Q: What does PBE linear response, mean field give for hexagonal Lu₆VSb₂ [P6̄2m, #189] (transition: Curie)?
A: The linear-response mean-field estimate of the Curie point is 253 K.

Task: estimate the PBE linear response, mean field result for cubic triiron silicide (Fe₃Si) [Fm3̄m, #225] (transition: Curie).
Answer: linear-response mean-field estimate of the Curie point 1042 K

Q: What does r2SCAN linear response, mean field give for rhombohedral nickel(III) fluoride (NiF₃) [R3̄, #148] (transition: Curie)?
A: The linear-response mean-field estimate of the Curie point is 125 K.

Task: estimate the PBE linear response, mean field result for tetrataenite (FeNi) (transition: Curie).
Answer: linear-response mean-field estimate of the Curie point 1391 K